{"formula": "amorphous InGaZnO₄ generated with a cooling rate of 270 K/ps", "case": "Ga atom (bonded to 4 O; 1.55 Å from the defect) at an O vacancy (charge +2; the missing O was bonded to 1 In and 2 Ga; nearest metals Ga at 1.6 Å, Ga at 2.1 Å, In at 2.3 Å, In at 3.3 Å and Zn at 3.6 Å)", "xc": "HSE06 on r²SCAN geometries", "remark": "such values missed their lab check; a learned potential made the glass; includes a lasting rearrangement of the glass", "C_Q (e²qQ/h) of ⁷¹Ga [MHz]": -14.9}